Compound	Space group	Case	Theory	²⁵Mg NQCC [MHz]	EFG asymmetry parameter η	Integrated spin magnetization in the atom's Voronoi volume [electrons]	Site-projected net spin of s character (PAW sphere) [electrons]	Spin-up minus spin-down p occupation in the atom's PAW sphere [electrons]	d-projected spin magnetization within the atom's PAW sphere [electrons]
MgO	Fm-3m	B on Mg's site next to a vacancy of O, charge 0, spin 1/2, about Cs symmetry, nucleus: Mg with 5 O at 2.04 to 2.11 Å, 3.9 Å from the atom with the most spin	HSE06	2.34	0.01	0.112	0.011	0.010	0.003